DFT results

PBEsol predicts that Pb2Al2O5 (Immm) has a formation enthalpy of -1.81 eV per atom.
mBEEF gives BaBiSeS (R3m) a formation enthalpy of -1.07 eV per atom.